compound; space group; case; method; result
Ni10Sn3; P63/m; -; LDA; N(E) within ~0.4 eV of E_F 1.207 states/eV per atom
AuCuSi2Y2; P-6m2; platinum on the copper site, sublattice concentration 1/4; PET-OMat-S (machine-learned potential); energy of substitution -1.48 eV